Task: estimate the DFT (r2SCAN) result for Cu7Rh3(100) (C2/m) (film thickness 12.9 Å).
Answer: work function Φ 4.33 eV